DFT results

- Hg6SeTe5 [#156], +3.6% shear strain between [1-100] and [0001]: PBEsol mean distance to the nearest neighbour 2.779 Å, shortest distance from Hg to its first shell of neighbours 2.667 Å, longest distance from Hg to its first shell of neighbours 2.835 Å
- Cr2ZnO4 [#141], +2.25% biaxial strain in the (001) plane, other dimensions held: PBEsol mean distance to the nearest neighbour 1.997 Å, shortest distance from Cr to its first shell of neighbours 1.998 Å, longest distance from Cr to its first shell of neighbours 2.009 Å
- wurtzite InSb, +2% biaxial strain in the (10-10) plane, other dimensions held: PBE mean distance to the nearest neighbour 2.898 Å, shortest distance from Sb to its first shell of neighbours 2.898 Å, longest distance from Sb to its first shell of neighbours 2.929 Å
- NbHfCN [#123], on the lattice of TiNbCN: PBE mean distance to the nearest neighbour 2.184 Å, mean distance from the Hf site to its 6 nearest neighbours 2.190 Å
- Pt8CoFe3 [#10], on the lattice of Fe3CoNi8: LDA (remark: doubtful) mean distance to the nearest neighbour 2.377 Å, mean distance from the Pt site to its 12 nearest neighbours 2.443 Å
- AlTlPAs [#156], on the lattice of InAlPAs: PBEsol mean distance to the nearest neighbour 2.464 Å, mean distance from the Tl site to its 4 nearest neighbours 2.585 Å
- Hf2ZrTiO8 [P2], +2% biaxial strain in the (001) plane, other dimensions held: PBEsol mean distance to the nearest neighbour 2.032 Å, shortest distance from Ti to its first shell of neighbours 1.996 Å, longest distance from Ti to its first shell of neighbours 2.023 Å
- BiNaF2Br2 [#99], +2% biaxial strain in the (001) plane, other dimensions held: PBE mean distance to the nearest neighbour 2.684 Å, shortest distance from Na to its first shell of neighbours 2.543 Å, longest distance from Na to its first shell of neighbours 2.543 Å
- ZrCuGa2 [P4/nmm], on the lattice of ZrCuSi2: PBEsol mean distance to the nearest neighbour 2.567 Å, mean distance from the Ga site to its first shell of neighbours 2.683 Å
- In2PAs [Cm], +2% uniaxial strain along [100], other dimensions held: PBE mean distance to the nearest neighbour 2.630 Å, shortest distance from P to its first shell of neighbours 2.598 Å, longest distance from P to its first shell of neighbours 2.630 Å
- Ge2NBr, two-dimensional (2D) nanosheet: PBE mean distance to the nearest neighbour 2.159 Å, height between the outermost atoms 6.717 Å, lattice constant a 3.508 Å, lattice constant b 5.196 Å, mean distance from the Br site to its 2 nearest neighbours 2.644 Å
- HgPt3 [#221], +1.6% biaxial strain in the (111) plane, other dimensions held: r2SCAN mean distance to the nearest neighbour 2.872 Å, shortest distance from Pt to its first shell of neighbours 2.872 Å, longest distance from Pt to its first shell of neighbours 2.902 Å
- NbTa3C4 [#166], +3% biaxial strain in the (0001) plane, other dimensions held: LDA mean distance to the nearest neighbour 2.252 Å, shortest distance from Ta to its first shell of neighbours 2.244 Å, longest distance from Ta to its first shell of neighbours 2.260 Å
- Ti2V2GeSi [P4mm], on the lattice of Hf2V2GeSi: PBE mean distance to the nearest neighbour 2.645 Å, mean distance from the Ti site to its first shell of neighbours 2.932 Å
- ScTaO4 [P-4m2], on the lattice of VTaO4: PBEsol mean distance to the nearest neighbour 2.003 Å, mean distance from the Sc site to its 4 nearest neighbours 2.033 Å
- SnGe3 [R3m], +3% shear strain between [0001] and [1-100]: PBE mean distance to the nearest neighbour 2.545 Å, shortest distance from Ge to its first shell of neighbours 2.494 Å, longest distance from Ge to its first shell of neighbours 2.692 Å